DFT results

## TiN in Fm-3m, Cr on Ti's site
RPBE on r2SCAN geometries results
remark: not checked against measurements
heat of solution of chromium (references: bulk Cr and bulk Ti): 2.59 eV